- Ta<sub>3</sub>Ge<sub>2</sub> (P4/mbm): r2SCAN meta-GGA formation energy -0.33 eV/atom
- Nb<sub>3</sub>CrS<sub>6</sub> (P6<sub>3</sub>22): r2SCAN meta-GGA bulk modulus 90 GPa